DFT results

[r2SCAN+U] WCrCl6 (space group P2/m), gap: own, wavelength: 589, thickness: 500: optical anisotropy Δn (589 nm) = 0.242